{"compound": "bare (111) facet of bixbyite-structured Y2O3", "system": "reaction Y* + 3 CH3SH(g) → Y vacancy holding 3 H + Y(SCH3)3(g) at a top Y atom (originally bonded to 5 O), periodic surface cell, 1.94 nm² in area", "method": "r²SCAN+rVV10", "remark": "this method missed its lab check on which materials etch", "overall reaction energy per atom removed [eV]": 2.42}
{"compound": "bulk GaF3 crystal", "space_group": "R-3c", "system": "etch reaction GaF3(s) + 2 N2H4(g) → GaF3(N2H4)2(g)", "method": "rev-vdW-DF2//r²SCAN+rVV10", "remark": "only r2SCAN+rVV10 has a lab check's verdict", "overall reaction energy per atom removed [eV]": -0.35}
{"compound": "fluorinated monoclinic HfO2(-111), with 18.3 F per nm²", "system": "reaction Hf* + 4 F* + 4 CH3OH(g) → Hf vacancy + Hf(OCH3)4(g) + 4 HF(g) at a top Hf atom (originally bonded to 6 F; already out on the surface, 6.3 Å from its lattice site), in a rebuilt form of the surface, 1.31 nm² cell", "method": "rev-vdW-DF2//r²SCAN+rVV10", "remark": "r2SCAN+rVV10 missed its lab check on which materials etch; the surface has many rebuilt forms, and lower ones may exist; the surface is metastable, as it has a lower form", "overall reaction energy per atom removed [eV]": 3.79}
{"compound": "(110) surface of α-PdCl2", "system": "reaction Pd* + 2 Cl* + 2 NMe3(g) → Pd vacancy + PdCl2(NMe3)2(g) at a top Pd atom (originally bonded to 4 Cl), periodic surface cell, 1.55 nm² in area", "method": "rev-vdW-DF2//r²SCAN+rVV10", "remark": "not checked against measurements", "overall reaction energy per atom removed [eV]": 1.20}
{"compound": "bulk PbF2 crystal", "space_group": "Fm-3m", "system": "etch reaction PbF2(s) + HNMe2(g) → PbF(NMe2)(g) + HF(g)", "method": "ωB97M-V//r²SCAN+rVV10", "remark": "only r2SCAN+rVV10 has a lab check's verdict", "overall reaction energy per atom removed [eV]": 3.27}
{"compound": "bulk CaO crystal", "space_group": "Fm-3m", "system": "etch reaction CaO(s) + 2 HCl(g) + NH3(g) → CaCl2(NH3)(g) + H2O(g)", "method": "RPBE//r²SCAN+rVV10", "remark": "only r2SCAN+rVV10 has a lab check's verdict", "overall reaction energy per atom removed [eV]": -0.81}
{"compound": "ScF3(100) at its fivefold site", "system": "reaction Sc* + 3 F* + 2 Zn(C2H5)2(g) → Sc vacancy + ScF(C2H5)2(g) + 2 ZnF(C2H5)(g) at a top Sc atom (originally bonded to 5 F), 1.62 nm² cell", "method": "RPBE//r²SCAN+rVV10", "remark": "r2SCAN+rVV10 missed its lab check on which materials etch; includes a rearrangement of the surface; the vacancy's form may be peculiar to r2SCAN+rVV10", "overall reaction energy per atom removed [eV]": 7.37}
{"compound": "SnF4(001)", "system": "reaction Sn* + 4 F* + 3 SiI4(g) → Sn vacancy + SnFI3(g) + 3 SiFI3(g) at a top Sn atom (originally bonded to 6 F), periodic surface cell, 1.65 nm² in area", "method": "rev-vdW-DF2//r²SCAN+rVV10", "remark": "r2SCAN+rVV10 missed its lab check on which materials etch", "overall reaction energy per atom removed [eV]": -0.21}
{"compound": "(100) surface of β-ZrF4 with one ZrF4 unit added", "system": "reaction Zr* + 4 F* + 3 HNMe2(g) → ZrF(NMe2)3(g) + 3 HF(g) at the added Zr atom (originally bonded to 6 F), periodic surface cell, 1.54 nm² in area", "method": "rev-vdW-DF2//r²SCAN+rVV10", "remark": "r2SCAN+rVV10 missed its lab check on which materials etch", "overall reaction energy per atom removed [eV]": 4.74}
{"compound": "HfF4(-111)", "system": "reaction Hf* + 4 F* + Zn(C2H5)2(g) → Hf vacancy + HfF3(C2H5)(g) + ZnF(C2H5)(g) at a top Hf atom (originally bonded to 6 F), periodic surface cell, 1.78 nm² in area", "method": "HSE06-D3(BJ)//r²SCAN+rVV10", "remark": "r2SCAN+rVV10 missed its lab check on which materials etch", "overall reaction energy per atom removed [eV]": 3.81}
{"compound": "bulk MgF2 crystal", "space_group": "P42/mnm", "system": "etch reaction MgF2(s) + CH3SH(g) → MgF(SCH3)(g) + HF(g)", "method": "HSE06-D3(BJ)//r²SCAN+rVV10", "remark": "only r2SCAN+rVV10 has a lab check's verdict", "overall reaction energy per atom removed [eV]": 4.83}
{"compound": "α-AlF3(01-12) carrying one AlF3 adspecies", "system": "reaction Al* + 3 F* + 2 Htfac(g) → AlF(tfac)2(g) + 2 HF(g) (tfac = trifluoroacetylacetonate) at the added Al atom (originally bonded to 5 F), periodic surface cell, 1.92 nm² in area", "method": "rev-vdW-DF2//r²SCAN+rVV10", "remark": "r2SCAN+rVV10 missed its lab check on which materials etch", "overall reaction energy per atom removed [eV]": 2.03}
{"compound": "(100) surface of β-ZrF4 with one ZrF4 unit added", "system": "reaction Zr* + 4 F* + N2H4(g) → ZrF4(N2H4)(g) at the added Zr atom (originally bonded to 6 F), periodic surface cell, 1.54 nm² in area", "method": "ωB97M-V//r²SCAN+rVV10", "remark": "not checked against measurements", "overall reaction energy per atom removed [eV]": 0.96}
{"compound": "CoCl2 (10-14) with one CoCl2 unit added", "system": "reaction Co* + 2 Cl* + 2 CH3OH(g) → Co(OCH3)2(g) + 2 HCl(g) at the added Co atom (originally bonded to 4 Cl), periodic surface cell, 1.49 nm² in area", "method": "HSE06-D3(BJ)//r²SCAN+rVV10", "remark": "r2SCAN+rVV10 missed its lab check on which materials etch", "overall reaction energy per atom removed [eV]": 3.10}
{"compound": "fluorinated rutile SnO2(110), with 9.3 F per nm²", "system": "reaction Sn* + 4 F* + 3 H(Me2amd)(g) → Sn vacancy + SnF(Me2amd)3(g) + 3 HF(g) (Me2amd = N,N'-dimethylacetamidinate) at a top Sn atom (originally bonded to 5 O and 1 F), 1.29 nm² cell", "method": "RPBE//r²SCAN+rVV10", "remark": "r2SCAN+rVV10 missed its lab check on which materials etch; sensitive to the slab's thickness", "overall reaction energy per atom removed [eV]": 3.57}
{"compound": "bulk Al2O3 crystal", "space_group": "R-3c", "system": "etch reaction 1/2 Al2O3(s) + 3 HCl(g) + N2H4(g) → AlCl3(N2H4)(g) + 1.5 H2O(g)", "method": "HSE06-D3(BJ)//r²SCAN+rVV10", "remark": "only r2SCAN+rVV10 has a lab check's verdict", "overall reaction energy per atom removed [eV]": -0.19}